DFT results

[RPBE//rev-vdW-DF2] the reaction Ir(EtCp)(chd)* → Ir(cyclo[CH2CHCHCHCHCH])(EtCp)* + H* on Ir(211) precovered with 7.7 CO per nm², 1.82 nm² cell, chd: 1,3-cyclohexadiene (remark: an adsorbate's ring lies on the surface, and has nearly left its metal; the reactant is unbound in this method, so this means little): activation energy from the adsorbed reactant = 0.61 eV
[rev-vdW-DF2] loss of one O atom from adsorbed CO2 to the Rh(211) surface, leaving CO* and O*, at an oxygen precoverage of 7.5 atoms per nm², 1.07 nm² cell (remark: this method missed its lab check on clean surfaces' barriers; the barrier may be too high, as the path starts above the reactants' lowest state; the layer rearranges into a higher form than its reference, and a lower one may exist): activation energy from the adsorbed reactant = 1.14 eV, E_a of the reverse step, with the products adsorbed apart as the reference = 0.64 eV, transition-state energy referenced to the vapour-phase reactant = 0.85 eV
[r²SCAN+rVV10//rev-vdW-DF2] reaction Zr(CH3)2Cp2* → Zr(CH3)2(Cp)* + (Cp)* on Al-terminated D023-ZrAl3(110) (remark: the same calculation in rev-vdW-DF2 missed its lab check; the barrier may be far too high, as the path may not begin at the reactant's lowest pose; the saddle is mainly another motion than the bond's breaking): activation energy from the adsorbed reactant = 1.44 eV, transition-state energy referenced to the vapour-phase reactant = 0.59 eV
[r²SCAN+rVV10//rev-vdW-DF2] Ru(dmpd)2(ads) → Ru(CH3C(CH2)CHC(CH2)CH2)(dmpd)(ads) + H(ads) on Ru(10-15) bearing 5.9 CO per square nanometre, 1.69 nm² cell, dmpd: 2,4-dimethylpentadienyl (remark: the same calculation in rev-vdW-DF2 missed its lab check on clean surfaces' barriers): activation energy from the adsorbed reactant = 0.32 eV